Computed values

crystal  method  remark  result
a-Si$_{0.55}$Ge$_{0.34}$Ca$_{0.11}$O$_{1.89}$  r2SCAN+rVV10  a learned potential made the glass  harmonic heat capacity (100 K) 0.247 J/(g K); harmonic heat capacity (150 K) 0.373 J/(g K); harmonic heat capacity (200 K) 0.473 J/(g K); harmonic heat capacity (250 K) 0.555 J/(g K); harmonic heat capacity (300 K) 0.622 J/(g K); harmonic heat capacity (400 K) 0.721 J/(g K)
amorphous lanthanum aluminum oxynitride (Al/(La+Al) = 0.48, N/(N+O) = 0.18)  r2SCAN+rVV10  a learned potential made the glass  harmonic heat capacity (100 K) 0.182 J/(g K); harmonic heat capacity (150 K) 0.266 J/(g K); harmonic heat capacity (200 K) 0.331 J/(g K); harmonic heat capacity (250 K) 0.380 J/(g K); harmonic heat capacity (300 K) 0.416 J/(g K); harmonic heat capacity (400 K) 0.464 J/(g K)
amorphous aluminum silicon oxynitride (Si/(Al+Si) = 0.37, N/(N+O) = 0.11)  r2SCAN+rVV10  a learned potential made the glass  harmonic heat capacity (500 K) 0.996 J/(g K); harmonic heat capacity (600 K) 1.06 J/(g K)
amorphous Ta38Al31Hf31 oxide  r2SCAN+rVV10  a learned potential made the glass  harmonic heat capacity (100 K) 0.133 J/(g K); harmonic heat capacity (150 K) 0.200 J/(g K); harmonic heat capacity (200 K) 0.254 J/(g K); harmonic heat capacity (250 K) 0.296 J/(g K); harmonic heat capacity (300 K) 0.329 J/(g K); harmonic heat capacity (400 K) 0.372 J/(g K)
a-Hf$_{0.75}$Ti$_{0.25}$O$_2$  r2SCAN+rVV10  a learned potential made the glass  harmonic heat capacity (100 K) 0.128 J/(g K); harmonic heat capacity (150 K) 0.194 J/(g K); harmonic heat capacity (200 K) 0.246 J/(g K); harmonic heat capacity (250 K) 0.286 J/(g K); harmonic heat capacity (300 K) 0.315 J/(g K); harmonic heat capacity (400 K) 0.352 J/(g K)
amorphous Ge21Si18S61  r2SCAN+rVV10  a learned potential made the glass  harmonic heat capacity (100 K) 0.297 J/(g K); harmonic heat capacity (150 K) 0.395 J/(g K); harmonic heat capacity (200 K) 0.462 J/(g K); harmonic heat capacity (250 K) 0.506 J/(g K); harmonic heat capacity (300 K) 0.535 J/(g K); harmonic heat capacity (400 K) 0.570 J/(g K)